With r²SCAN, we obtain for InGa2PSb2 (I-4m2) a Debye temperature (elastic) of 271.8 K. Calculations on Ga5P3AsSb (Cm) with GFN1-xTB (tight binding) yield a Debye temperature (elastic) of 306.6 K. Calculations on Zn6SSe5 (P3m1) with AM05 yield a Debye temperature (elastic) of 264.5 K. Calculations on In4B4As3P5 (Pmm2) with PET-MAD-S 1.6 (machine-learned potential) yield a Debye temperature (elastic) of 400.2 K. With PBEsol, we obtain for FeS2 (Pnnm) (on the lattice of FeSe2) a Debye temperature (elastic) of 554.8 K. In experiments on unstrained FeS2 (phase not stated), the Debye temperature is 645 K (100 to 300 K, calorimetric, chosen to fit specific heat at 100-300 K). With PBEsol, we obtain for HfSi7C8 (Pm) a Debye temperature (elastic) of 789.5 K. With PET-MAD-S 1.6 (machine-learned potential), we obtain for SnSi2C3 (Imm2) a Debye temperature (elastic) of 785.8 K. Calculations on cubic CrN with PBEsol (remark: not the ground state) yield a Debye temperature (elastic) of 634.0 K. Calculations on Cd2SnO4 (cadmium tin oxide) (Fd-3m) with PBE yield a Debye temperature (elastic) of 317.2 K. With PBE, we obtain for HfSi3O8 (P2/m) a Debye temperature (elastic) of 815.7 K. Calculations on Sn6C5Ge (Pmm2) with PET-OMAD-S (machine-learned potential) yield a Debye temperature (elastic) of 397.1 K. Calculations on Cs4InVP4 (cesium indium vanadium phosphide) (I222) with PBE yield a Debye temperature (elastic) of 121.4 K.